DFT results

BiSbSe2Te, two-dimensional (2D) nanosheet / HSE03 / IP 5.83 eV
InGaO3 (R-3), (0001) surface, 18.6 Å film / PBE+D3 / IP 6.01 eV
ordered In0.5Ga0.5Se (P63mc), two-dimensional (2D) nanosheet, 2 layers thick / optB86b-vdW (remark: doubtful) / IP 5.56 eV
ordered Ga0.5Al0.5N (11-20) (P3m1), film 4.7 angstroms in thickness / PBE / IP 5.45 eV
Ga2AlAs3 (100) (I-4m2), film 8.1 angstroms in thickness / LAK / IP 5.43 eV
alpha-cristobalite GeO2 (P41212), (001) surface, 9.1 Å film / HSE06@PBE / IP 9.53 eV
SnSi2Ge3 (010) (Imm2), H-passivated thin film, t = 18.2 Å / LDA / IP 4.00 eV
ordered Hf0.5Zr0.5O2 (100) (Pmmn), film 3.5 angstroms in thickness / LDA / IP 6.33 eV
beta-Ge3N4 (P63/m), (0001) surface, 6.2 Å film / PBEsol / IP 6.26 eV
ordered Ge0.8Si0.2 (100) (C2/m), H-passivated thin film, t = 11.6 Å / WC / IP 4.49 eV
GeBiSbSe4 (R3m), sheet, 1 layer / LDA (remark: doubtful) / IP 5.69 eV
HfSnS4 (P2/m), two-dimensional (2D) nanosheet, 2 layers thick / LDA / IP 6.71 eV
Li2SnN2 (11-20) (P-3m1), film 8.1 angstroms in thickness / r2SCAN / IP 4.43 eV
Na2ZnGeO4 (010) (C2/m), film 4.5 angstroms in thickness / PBE / IP 4.09 eV
wurtzite LiI (10-10), film 15.8 angstroms in thickness / HSE06 / IP 7.30 eV [experiment: LiI (Fm-3m): ionisation energy = 7.3 eV (photoemission threshold)]
Bi2Te3 (R-3m), two-dimensional (2D) nanosheet, 3 layers thick / HSE06@PBE / IP 4.99 eV [experiment: Bi2Te3 (R-3m): ionisation energy = 5.3 eV (photoemission threshold)]
ordered Sc0.5Ga0.5N (11-20) (P3m1), film 10.1 angstroms in thickness / PBE / IP 4.06 eV
CsTlClI (P4mm), (110) surface, 6.8 Å film / LDA / IP 5.12 eV
GeSSe, two-dimensional (2D) nanosheet / PBEsol (remark: doubtful) / IP 5.94 eV
SiO2 (P21), (100) surface, 4.4 Å film / PBE / IP 8.33 eV [experiment: SiO2 (amorphous): ionisation energy = 9.4 eV]
ordered In0.25Ga0.75Se (P21/m), two-dimensional (2D) nanosheet, layer count 1 / PBEsol+D3(BJ) (remark: doubtful) / IP 5.59 eV
ordered Ge0.5Si0.5O2 (001) (C2), film 12.7 angstroms in thickness / r2SCAN / IP 8.36 eV
InGaAlN3 (100) (P21), film 14.7 angstroms in thickness / PBE+D3 / IP 5.50 eV
Si2CN4 (100) (Aea2), film 5.5 angstroms in thickness / LDA / IP 6.71 eV